DFT results

Formula, System, Theory, Remark, Result
Ge-doped monoclinic Hf0.25Zr0.75O2 (P21/c) with 6.25% of cation sites substituted, "stress-free, one quasi-random Zr23Hf7Ge2O64 cell", HSE06 on r²SCAN+rVV10 geometries, not checked against measurements, calculated band-gap energy (counting any defect levels) 5.21 eV
rutile TiO2 supercell (8 formula units) containing 1 interstitial H plus 1 Gd substituting for Ti, "lowest arrangement found, stress-free, space group P1", DFT (PBEsol), not checked against measurements; 4f levels left out, calculated band-gap energy 2.32 eV
"Er-doped m-Hf0.5Zr0.5O2 (P21/c), 6.25 cat% Er, with 1.56% compensating O vacancies", "clamped to the polar phase's (001) plane at -2% biaxial strain, in its own lowest orientation, one quasi-random Hf15Zr15Er2O63 cell", r²SCAN+rVV10, not checked against measurements; 4f levels left out, calculated band-gap energy (counting any defect levels) 4.12 eV
polar o-Hf0.5Zr0.5O2 co-doped with cation-site Y (6.25%) and anion-site F (3.12%), "stress-free, one quasi-random Hf15Zr15Y2O62F2 cell", r2SCAN meta-GGA, not checked against measurements, calculated band-gap energy (counting any defect levels) 4.57 eV
wurtzite ZnO with Be on 41.7% of the cation sites, "stress-free, one quasi-random Zn28Be20O48 cell", DFT-LDA, the same calculation in HSE06 missed its lab check, calculated band-gap energy (counting any defect levels) 2.26 eV
5-layer stack of WSe2 in AbA BcB CbC BaB AbA stacking, "sites lettered from the bottom, anions in capitals", HSE06 on r²SCAN+rVV10 geometries, not checked against measurements, calculated band-gap energy 1.62 eV
"tetragonal (P42/nmc) HfO2 with La on 6.25% of the cation sites, compensating vacancies on 1.56% of the O sites and uncompensated vacancies on 3.12% of the O sites", "stress-free, one quasi-random Hf30La2O61 cell", r2SCAN meta-GGA, "not checked against measurements; the tetragonal cell is distorted, and is tetragonal only on average", calculated band-gap energy (counting any defect levels) 1.24 eV
"(Ca, Hf) co-doped layered hexagonal GaN with 8.33% Ca and 8.33% Hf on the cation sites, layers held flat", "stress-free, one quasi-random Ga40Ca4Hf4N48 cell", HSE06 on r²SCAN+rVV10 geometries, this method missed its lab check, calculated band-gap energy (counting any defect levels) 2.40 eV
"TiO2 (rutile phase, 8-f.u. supercell, 1 Ti replaced with Sn)", "(110) film clamped to the lattice of MoO2, space group Cm", HSE06 on r²SCAN+rVV10 geometries, not checked against measurements, calculated band-gap energy 3.72 eV
rock-salt MgO with 1 Be for Mg in 16 formula units, "(001) film clamped to the lattice of TiN, space group Cm", HSE06 on r²SCAN+rVV10 geometries, not checked against measurements, calculated band-gap energy 6.34 eV
GdScO3 perovskite, "(001) film at -2% biaxial strain, space group P21/m", DFT (PBEsol), not checked against measurements; 4f levels left out, calculated band-gap energy 4.39 eV
"tetragonal (P42/nmc) Hf0.5Zr0.5O2 with Al on 3.12% of the cation sites, Ga on 3.12% of the cation sites and compensating vacancies on 1.56% of the O sites", "stress-free, one quasi-random Hf15Zr15AlGaO63 cell", HSE06 on r²SCAN+rVV10 geometries, not checked against measurements, calculated band-gap energy (counting any defect levels) 5.80 eV
anatase TiO2 with 2 Hf for Ti in 8 formula units, "one quasi-random cell, stress-free, space group P-1", DFT (PBEsol), not checked against measurements; functionals give different space groups, calculated band-gap energy 2.17 eV
polar orthorhombic (Pca21) HfO2 with La on 6.25% of the cation sites and W on 3.12% of the cation sites, "stress-free, one quasi-random Hf29La2WO64 cell", HSE06 on r²SCAN+rVV10 geometries, not checked against measurements, calculated band-gap energy (counting any defect levels) 3.96 eV
polar orthorhombic (Pca21) Hf0.5Zr0.5O2 with Mg on 3.12% of the cation sites and compensating vacancies on 1.56% of the O sites, "(001) film at -1% biaxial strain, one quasi-random Zr16Hf15MgO63 cell, uniform polarization reversal through the tetragonal structure", HSE06 on r²SCAN+rVV10 geometries, -, calculated band-gap energy (at the transition state) 5.62 eV
"wz-Al0.75Sc0.25N with Ti and compensating vacancies on 12.5% and 4.17% of the cation lattice sites, respectively", "stress-free, one quasi-random Al28Sc12Ti6N48 cell, lowest unconstrained path found for polarization reversal in 48 formula units", HSE06 on r²SCAN+rVV10 geometries, the saddle is unconfirmed, calculated band-gap energy (at the transition state) 2.44 eV